First-principles data

Crystal  System  Theory  Remark  out-of-plane IR intensity per cell [km/mol]
α-cristobalite SiO2(101) slab bearing 4.9 single silanols (≡Si-OH) per square nanometer of surface  band of the antisymmetric C-H stretch of CH3 bonded to N (the higher in wavenumber of 2 such; 6 modes per cell) at the reacting site after the step La-O-H* + Hf(NMe2)4 → La-O-Hf(NMe2)3* + HNMe2 (earlier: LaCp3 binds at O-H and loses Cp as CpH, then H2O replaces the grafted group's Cp with OH, releasing CpH (twice)), A_cell = 1.6 nm²  GGA-PBEsol  not checked against measurements; another conformer than in r2SCAN+rVV10; other bonds also changed, which the equation doesn't show; the product may have lower forms  15